First-principles data

We ran GGA-PBEsol on orthorhombic ordered Sn₀.₅Si₀.₅O₂ (No. 65) and found that its volume is 10.0 Å³ per atom.